CaAlIO6 (P312, no. 149) / r2SCAN meta-GGA / computed E_gap 3.7 eV
Ca2RuO5 (C2) / r2SCAN meta-GGA / enthalpy of formation -2.2 eV per atom
AlC (R-3m) / r2SCAN+rVV10 / computed E_gap 1.1 eV
LiCoPd2 (P-6m2, no. 187) / r2SCAN meta-GGA / mass density 8.46 g/cm^3 / energy above the convex hull of competing phases 143 meV/atom / cohesive energy of the solid 3.74 eV per atom / density of states at the Fermi level 0.56 per eV per atom
SiCN2 (Pmn21) / r2SCAN meta-GGA / net spin moment 0.0 μ_B/atom
Hf4CoPd5Sn4 (P-42m, no. 111) / r2SCAN meta-GGA / bulk modulus 145 GPa
Sc2SiTe5 (P2/m, no. 10) / r2SCAN+rVV10 / mass density 5.17 g/cm^3 / energy above the convex hull of competing phases 52 meV/atom / cohesive energy of the solid 4.12 eV per atom
Sc2WMn6 (I41/amd, no. 141) / r2SCAN meta-GGA / net spin moment 0.0 μ_B/atom
CdZn4O5 (Cmc21) / PET-MAD, harmonic, on a structure that the potential relaxed and DFT didn't / MLIP-predicted lowest ω_opt(Γ) (< 0 if imaginary) 12 cm^-1 / highest Γ-point phonon frequency without LO-TO splitting (machine-learning potential) 584 cm^-1 / lowest cell-doubling zone-boundary phonon frequency (MLIP, imaginary modes shown as negative) 6 cm^-1 / MLIP minimum phonon frequency ω_min (negative if imaginary, otherwise 0) 0 cm^-1 / MLIP maximum phonon frequency 584 cm^-1 / mean phonon frequency ⟨ω⟩ (MLIP) 302 cm^-1
YHfSnN3 (P1) / r2SCAN+rVV10 / enthalpy of formation -1.4 eV per atom
NbC (P63/mmc), no spin / r2SCAN meta-GGA / mass density 7.62 g/cm^3 / cohesive energy of the solid 7.59 eV per atom / density of states at the Fermi level 0.353 per eV per atom [experimental value: NbC (Fm-3m): density = 7.78 g/cm³ (theoretical density); NbC (NaCl type, Fm-3m): cohesive energy = 8.16 eV per atom]
Zn3O2S (Cc, no. 9) / r2SCAN+rVV10 / enthalpy of formation -1.4 eV per atom
PrZn3MnN4 (P-42m, no. 111) / r2SCAN meta-GGA / mass density 5.87 g/cm^3 / energy above the convex hull of competing phases 189 meV/atom / density of states at the Fermi level 0.45 per eV per atom
ZnScO2 (P3m1, no. 156) / r2SCAN meta-GGA / cell volume per atom 13 Å³ per atom
SmCr2Si2 (P4/mmm, no. 123) / r2SCAN meta-GGA (remark: 4f moments left out) / max. atomic moment 3.01 μB / saturation magnetization 0.00 T / modulus of the electron spin polarization P(E_F) 0.00 % / energy of the lowest non-ferromagnetic order relative to the ferromagnetic state -295 meV per magnetic atom
YPtSn (Pnma, no. 62) / r2SCAN meta-GGA / mass density 10.21 g/cm^3 / energy above the convex hull of competing phases 12 meV/atom / cohesive energy of the solid 5.52 eV per atom / density of states at the Fermi level 0.42 per eV per atom